Computed values

low-density amorphous InGaZnO4 (5.53 g/cm³), O atom (bonded to 1 In, 1 Ga and 1 Zn; 2.67 Å from the defect) at an O vacancy holding one H (charge +1; as H on metal; the missing O was bonded to 1 In, 2 Ga and 1 Zn; nearest metals Ga at 1.7 Å, In at 2.5 Å, Ga at 2.6 Å, Zn at 2.7 Å and Ga at 3.4 Å) / LAK on r2SCAN geometries (remark: such values missed their lab check; a learned potential made the glass) / ¹⁷O C_Q: 4.73 MHz
amorphous In-Ga-Zn-O (In:Ga:Zn = 1:1:2), O atom (bonded to 1 Ga and 2 Zn; 3.08 Å from the defect) at an O vacancy holding two H (charge +2; as one H on metal and a hydroxyl; the missing O was bonded to 1 In, 1 Ga and 2 Zn; nearest metals In at 2.0 Å, Zn at 2.2 Å, Zn at 2.4 Å, Ga at 2.6 Å and Zn at 3.5 Å) / r2SCAN (remark: such values missed their lab check; a learned potential made the glass; includes a lasting rearrangement of the glass) / ¹⁷O C_Q: 5.03 MHz / asymmetry ηQ of the quadrupole coupling tensor: 0.55